ωB97M-V/C-PCM//B3LYP-D4 gives the hydrolytic Si–N bond cleavage in the silicon nitride model cluster Si(NHSiH3)2F–NHSiH3 by water with CH₃COOH assistance in the aqueous phase (1 M etchant, 3 more waters treated explicitly, associative channel) (remark: this method missed its lab check) a free energy of the pre-reaction complex with respect to the isolated reactants at 25 °C of 30.7 kJ mol⁻¹, a free energy of the Si–O bond-forming transition state TS1 relative to the isolated reactants at 25 °C of 55.8 kJ mol⁻¹, a free-energy difference at 25 °C (first intermediate, an adduct, minus separated reactants) of 47.3 kJ mol⁻¹, a free energy of the hydrogen-transfer transition state TS2 with respect to the isolated reactants at 25 °C of 51.1 kJ mol⁻¹, a Gibbs free energy of the second intermediate (adduct) relative to the separated reactants at 25 °C of 38.2 kJ mol⁻¹ and a Gibbs energy of the third reaction intermediate (adduct) minus the summed Gibbs energies of the individual reactants at 25 °C of 19.6 kJ mol⁻¹.

r²SCAN+rVV10 gives 1.5 nm⁻² HF adsorbed on β-Si3N4(10-10) with 4.5 nm⁻² NH2 and 4.5 nm⁻² NH (A = 1.32 nm² per surface cell) a Q_Bader (mean, before modification) of surface N that ends up bonded to 1 added H of -1.57 e and a mean net atomic charge (Bader) after modification, surface N with 1 added H neighbours of -1.14 e.

DD-r²SCAN gives a pair made of interstitial gallium and arsenic replacing nitrogen (Ga_{i}–As_{N}) in wurtzite GaN (energetically preferred configuration in each charge state) (remark: not checked against measurements) a charge-state transition level (3+/+) referenced to the VBM of 2.25 eV, a pressure coefficient of ε(+3/+1) − E_V of 20 meV/GPa and a linear pressure coefficient of E_CBM − ε(+3/+1) of 18 meV/GPa.

ωB97X-D3(BJ) gives the gas-phase protolysis Ti(OH)F3 + H2O → Ti(OH)2F2 + HF a reacting Ti-F bond length in reactant 1 of 1.75 Å, a first-reactant Mayer bond order for the Ti–F bond that undergoes reaction of 0.95, an atomic charge of Ti in the first reactant from Hirshfeld population analysis of 0.80 e, a d(H–O) of the reacting bond in the second reactant of 0.96 Å and a H–O Mayer bond order in the second reactant (reacting bond) of 1.00.